Computed values

## ZnIr5Mg2B2(110) slab [#127]
RPBE results
E_ads of OH (RPBE): -1.25 eV

## MgLi2B4C4 [#15]
r²SCAN+rVV10 results
K0: 163 GPa

## Be3Cu28Ge5 [#157]
LDA results
K0: 172 GPa

## Ta4PtZn2 [Cmmm]
r²SCAN results
K0: 210 GPa